{"compound": "ZrMoGe4", "space_group": "P4/mmm", "method": "DFT (PBEsol)", "ρ [g/cm3]": 8.16, "total density of states (TDOS) at EF [per eV per atom]": 0.34}
{"compound": "GaAl2C", "space_group": "P3m1", "method": "r2SCAN meta-GGA", "ρ [g/cm3]": 4.05, "E_coh per atom [eV per atom]": 4.47, "total density of states (TDOS) at EF [per eV per atom]": 0.138}
{"compound": "Sc2Zr2O", "space_group": "Fd-3m", "method": "r2SCAN+rVV10", "ρ [g/cm3]": 4.66, "decomposition energy (negative if stable) [meV atom⁻¹]": 287, "E_coh per atom [eV per atom]": 5.68, "total density of states (TDOS) at EF [per eV per atom]": 1.04}
{"compound": "Cu3Ga3Al", "space_group": "P3m1", "method": "r2SCAN meta-GGA", "ρ [g/cm3]": 6.74, "E_coh per atom [eV per atom]": 3.49, "total density of states (TDOS) at EF [per eV per atom]": 0.275}
{"compound": "Lu2RhIr", "space_group": "Fm-3m", "method": "DFT-LDA", "ρ [g/cm3]": 15.23, "decomposition energy (negative if stable) [meV atom⁻¹]": -8, "total density of states (TDOS) at EF [per eV per atom]": 0.33}
{"compound": "MgHfZrN3", "space_group": "Imm2", "method": "r2SCAN meta-GGA", "ρ [g/cm3]": 8.15, "decomposition energy (negative if stable) [meV atom⁻¹]": 29, "E_coh per atom [eV per atom]": 6.43, "total density of states (TDOS) at EF [per eV per atom]": 0.19}
{"compound": "Nb2Mo2C3", "space_group": "C2/m", "method": "DFT (PBEsol)", "ρ [g/cm3]": 8.29, "decomposition energy (negative if stable) [meV atom⁻¹]": 37, "total density of states (TDOS) at EF [per eV per atom]": 0.47}
{"compound": "CsNaY3(O2)F9", "space_group": "P1", "method": "r2SCAN+rVV10", "ρ [g/cm3]": 4.29, "decomposition energy (negative if stable) [meV atom⁻¹]": 86, "E_coh per atom [eV per atom]": 5.53}
{"compound": "HoV6Sn6", "space_group": "P6/mmm", "method": "r2SCAN meta-GGA", "ρ [g/cm3]": 8.23, "decomposition energy (negative if stable) [meV atom⁻¹]": 2, "total density of states (TDOS) at EF [per eV per atom]": 0.30}
{"compound": "RaSiO3", "space_group": "P-1", "method": "r2SCAN meta-GGA", "ρ [g/cm3]": 5.80, "decomposition energy (negative if stable) [meV atom⁻¹]": 31, "E_coh per atom [eV per atom]": 6.07}
{"compound": "Sc3SiSe2", "space_group": "Immm", "method": "DFT (PBEsol)", "ρ [g/cm3]": 4.50, "decomposition energy (negative if stable) [meV atom⁻¹]": 28, "total density of states (TDOS) at EF [per eV per atom]": 0.32}
{"compound": "La3YO6", "space_group": "R-3", "method": "r2SCAN meta-GGA", "ρ [g/cm3]": 5.71, "decomposition energy (negative if stable) [meV atom⁻¹]": 4, "E_coh per atom [eV per atom]": 7.02}
{"compound": "cesium sodium bismuth chloride", "space_group": "Fm-3m", "method": "r2SCAN+rVV10", "ρ [g/cm3]": 3.78, "decomposition energy (negative if stable) [meV atom⁻¹]": -12, "E_coh per atom [eV per atom]": 3.25}
{"compound": "MgZn4O5", "space_group": "Imm2", "method": "r2SCAN meta-GGA", "ρ [g/cm3]": 5.15, "decomposition energy (negative if stable) [meV atom⁻¹]": 32, "E_coh per atom [eV per atom]": 4.05}
{"compound": "InMo3Te3", "space_group": "P63/m", "method": "r2SCAN+rVV10", "ρ [g/cm3]": 7.35, "decomposition energy (negative if stable) [meV atom⁻¹]": -9, "E_coh per atom [eV per atom]": 4.30}
{"compound": "CrMo7Te16", "space_group": "P-6m2", "method": "r2SCAN+rVV10", "ρ [g/cm3]": 7.43, "decomposition energy (negative if stable) [meV atom⁻¹]": 39, "E_coh per atom [eV per atom]": 3.85}